DFT results

Within optB88-vdW//rev-vdW-DF2, F–H bond cleavage in HF* on Si-terminated tetragonal WSi$_2$(112) precovered to 16.9 F per nm² (slab area 1.24 × 10⁻¹⁴ cm² per cell) (remark: the same calculation in rev-vdW-DF2 missed its lab check on clean surfaces' barriers; the surface itself rearranges; the layer has a lower arrangement that the search missed; may include a further rebuilding of the surface) is found to have an activation energy from the adsorbed reactant of 1.00 eV.
H atom transfer from adsorbed AlH(CH$_2$CHCH$_2$) to the Al-terminated NiAl(100) surface, leaving Al(CH$_2$CHCH$_2$)* was studied in optB88-vdW//rev-vdW-DF2 (remark: the same calculation in rev-vdW-DF2 missed its lab check), where its activation energy from the adsorbed reactant equals 0.47 eV.
H$_2$* → 2 H* on CH$_2$CHCH$_2$-precovered Ru(0001) (2.9 CH$_2$CHCH$_2$/nm²) (slab area 1.02 × 10⁻¹⁴ cm² per cell) was studied in rev-vdW-DF2 (remark: this method missed its lab check on clean surfaces' barriers), where its activation energy from the adsorbed reactant equals 0.01 eV, its reverse E$_a$ relative to isolated adsorbed products equals 0.77 eV, its saddle-point energy with respect to the gaseous reactant equals -0.41 eV and its difference in gas-referenced transition-state energy between the covered and clean surfaces (covered − clean) equals 0.07 eV.
Within optB88-vdW//rev-vdW-DF2, the reaction Ir(CH2CHCHCH2)(Cp)* → Ir(cyclo[CCHCHCHCH])(CH2CHCHCH2)* + H* on Ir(211) precovered with 5.5 H per nm² (1.82 nm² cell) (remark: the same calculation in rev-vdW-DF2 missed its lab check on clean surfaces' barriers) is found to have an activation energy from the adsorbed reactant of 0.87 eV, a saddle-point energy with respect to the gaseous reactant of -2.42 eV and a difference in gas-referenced transition-state energy between the covered and clean surfaces (covered − clean) of 1.52 eV.
CH$_3$CH$_2$I* → C$_2$H$_5$* + I* on Mo(110) precovered with 2.9 (CH$_3$)$_3$CN/nm² (slab area 1.75 × 10⁻¹⁴ cm² per cell) was studied in RPBE//rev-vdW-DF2 (remark: the reactant is unbound in this method, so this means little), where its activation energy from the adsorbed reactant equals 0.64 eV.
Within rev-vdW-DF2, the reaction H2* → 2 H* on Si-terminated MnP-type RhSi(011) (axes b < a < c) precovered with 15.2 H per nm² (1.58 nm² cell) (remark: this method missed its lab check on clean surfaces' barriers) is found to have an activation energy from the adsorbed reactant of 0.32 eV, a reverse E$_a$ relative to isolated adsorbed products of 0.12 eV and a difference in gas-referenced transition-state energy between the covered and clean surfaces (covered − clean) of 0.10 eV.
Within RPBE//rev-vdW-DF2, HCHO* → CH$_2$* + O* on Rh(111) with 1.3 hfac ligands per nm² preadsorbed (1.57 nm² cell, hfac: hexafluoroacetylacetonate) is found to have an activation energy from the adsorbed reactant of 1.10 eV and a reverse E$_a$ relative to isolated adsorbed products of 1.21 eV.
the dissociation of adsorbed NiCl$_2$ into adsorbed NiCl and Cl on Ni/Si-terminated NiSi(111) with 5.2 preadsorbed I atoms per nm² (slab area 1.16 × 10⁻¹⁴ cm² per cell) was studied in rev-vdW-DF2 (remark: this method missed its lab check on clean surfaces' barriers; the layer rearranges into a higher form than its reference, and a lower one may exist; it may split as it lands; the barrier may be too high, as the path starts above the reactants' lowest state; the saddle has no imaginary mode on a rigid slab; the saddle is mainly another motion than the bond's breaking), where its activation energy from the adsorbed reactant equals 0.47 eV.